Within r2SCAN, YBiO2Br2 (Pmma) is found to have a calculated density of 6.31 g/cm3, a signed distance to the hull of all other phases (positive above) of 10 meV atom⁻¹ and an E_coh of 4.67 eV/atom.
Within r2SCAN+rVV10, the HgBrCl (001) surface (Pmmn) is found to have a semilocal ionization energy of 7.15 eV and an electron affinity (semilocal DFT) of 5.41 eV.
AuBO₃ (P6₃/mmc) was studied in HSE06, where its calculated electronic band gap equals 2.1 eV.
Within r2SCAN+U, LaCoO3 (R-3c) (no spin) is found to have a calculated density of 7.40 g/cm3. In experiments on LaCoO3 (perovskite, R-3c), the density is 7.3 g/cm³ (from unit-cell volume).
SnSe containing 10^18.1 Na atoms/cm³, grown at 300 °C and anion richness 1 (0 = anion-poor, 1 = anion-rich) was studied in VASP (PBEsol with hybrid band edges) (remark: an upper limit), where its log₁₀ of the charge carried by compensating defects in e per cm³ equals 12.
Within r2SCAN, Si: the Si(001) surface with 1 C, 3 O and 2 H added, structure c2b8c0 is found to have an energy referenced to the starting point of -6.13 eV.
The (001) surface of Pd3Bi2Se2 (C2/m) was studied in r2SCAN, where its specific surface energy equals 0.3 J m⁻².
Sr₃Pd₂As₂ (C2/m) was studied in r2SCAN, where its V/N equals 31 Å³/atom.
the ScMoRu₂ (111) surface (Fm3̄m) was studied in r2SCAN+rVV10, where its specific surface energy equals 2.5 J m⁻².
Within our DFT code (LDA, rigid bands), Cl|Si2Ge1|H at +0.5% strain with 8×10¹² holes per cm² is found to have a Stark-effect gap shift ΔE_g of -71 meV.
Within r2SCAN, YNi₂Si₂ (I4/mmm) is found to have an E_f of -0.9 eV/atom.
CaPd₂Si₂ (I4/mmm) was studied in r2SCAN, where its E_f equals -0.8 eV/atom.